Simulation summary

Pd_Pt (next to 4 Cu and 8 Pt) in WPt₆Cu intermetallic (P4/mmm, no. 123) (sublattice concentration 1/24) was studied in DFT-HSE06, where its substitutional energy equals 0.02 eV.
Te_Si in cubic perovskite SrSiO₃ (sublattice concentration 1/8) was studied in revM11, where its theoretical largest spacing between adjacent energy levels near the Fermi level equals 10.47 eV and its theoretical HOMO-LUMO gap equals 10.47 eV.